amorphous InGaZnO4 (cooled at 3 K/ps), In atom (bonded to 6 O; to 5 O without the defect; 2.69 Å from the defect) at interstitial H (charge +1; as a hydroxyl; nearest metals Ga at 2.5 Å, Ga at 2.6 Å, In at 2.6 Å, In at 2.7 Å and In at 2.7 Å); HSE06 on r2SCAN geometries (remark: such values missed their lab check, which had only other elements; a learned potential made the glass; the sign means little, as η is near 1); quadrupole coupling C_Q of ¹¹⁵In -303 MHz